Calculated properties

formula  system  functional  remark  result
S at the Σ7 (321)[-111] symmetric tilt grain boundary in fcc Rh  most stable site, one solute atom per 0.81 nm²  DFT-r2SCAN  -  distance between the sulfur solute and its closest rhodium neighbor 2.29 angstrom; Bader charge of the S solute -0.36 e; atomic volume of the S solute (Voronoi) 12.9 Å³
S at the coincidence interface of Rh(111) with N-terminated WC-type TaN(0001)  most stable site, one solute atom per 1.00 nm², matched at 16:13 surface cells, rotated by 13.9°, TaN strained by 1.5% and 1.5%  DFT-r2SCAN  an idealized interface, with no sites tried inside the TaN  distance between the sulfur solute and its closest rhodium neighbor 2.27 angstrom; distance between the sulfur solute and its closest nitrogen neighbor 2.86 angstrom; Bader charge of the S solute -0.29 e; atomic volume of the S solute (Voronoi) 13.3 Å³